DFT results

crystal, space group, method, result, experiment
Tl2CaZnF6, Fm-3m, HSE06 hybrid DFT, magnetization M 0.00 μB/atom, -
tetragonal YC₂, -, r²SCAN+rVV10, mass per unit volume 4.53 g/cm^3; energy above the convex hull of competing phases 49 meV atom⁻¹; crystal binding energy relative to isolated atoms 6.97 eV atom⁻¹; total density of states (TDOS) at EF 0.24 per eV per atom, "density = 4.53 g/cm³ (tetragonal), cohesive energy = 6.81 eV per atom (tetragonal, atomization energy from thermochemical data at 298 K)"